First-principles data

Task: estimate the HSE06 result for Sc2CoVO6 (space group R3, No. 146) (remark: doubtful).
Answer: magnetic moment per atom 0.20 μB/atom

Q: What does LDA give for C2Cl16Si6 (space group P-1, No. 2) (remark: doubtful)?
A: The reciprocal of the direction-averaged inverse hole effective mass is 6.757 m_e.

Task: estimate the PBEsol result for MgZr2Pt4Zn (space group R-3m, No. 166) (R-3m ordering, 50% unlike pairs).
Answer: formation energy from the elements -0.84 eV/atom

Q: What does SevenNet-0 (machine-learned potential) give for WPtNi2Al4 (space group R3m, No. 160)?
A: The elastic stiffness constant C44 is 18.44 GPa, the Poisson's ratio νH in the Hill approximation is 0.446, the isotropic aggregate VP is 4.363 km/s, the polycrystalline transverse sound velocity is 1.366 km/s and the θD from the mean sound velocity is 194.3 K.

Task: estimate the PBEsol result for Mg2Co10As3P (space group C2, No. 5).
Answer: D(E) averaged from about 0.4 eV below to about 0.4 eV above EF 1.094 states/eV per atom, spin polarization near the Fermi level -28.73 % and highest spin moment of any atom 0.942 μB

Q: What does GW (G0W0 from PBE) give for scheelite-type RbReO4 ((100) in-plane biaxial strain of +3%, no out-of-plane cell relaxation)?
A: The calculated energy gap is 7.34 eV.

Task: estimate the mBEEF result for Zr2AgGa3 (space group R-3m, No. 166).
Answer: D(E) averaged from about 0.2 eV below to about 0.2 eV above EF 0.540 states/eV per atom

Task: estimate the HSE06 result for SnO2 (space group P6_222, No. 180).
Answer: electron band mass 0.36 m_e
In the lab, SnO2 (rutile, P42/mnm) shows an electron mass of 0.24 m_e.

Task: estimate the PBEsol result for D024 TiPt3 (space group P63/mmc) (+1.5% biaxial strain in the (10-10) plane, other dimensions held).
Answer: D(E) averaged from about 0.4 eV below to about 0.4 eV above EF 0.562 states/eV per atom, energy relative to the unstrained structure 11.45 meV/atom and direction-averaged in-plane stress σip (positive for tension) 8.401 GPa

Q: What does PBEsol give for Cd5HgSe4Te2 (space group P3m1, No. 156)?
A: The lowest Γ-point phonon frequency excluding acoustic modes (imaginary reported as negative) is 19.35 1/cm.

Task: estimate the PET-MAD-S 1.6 (machine-learned potential) result for In2SnN (space group P63/mmc).
Answer: formation energy from the elements 0.21 eV/atom

Task: estimate the PBEsol result for MgCdSe2 (space group Cm, No. 8).
Answer: calculated energy gap 1.40 eV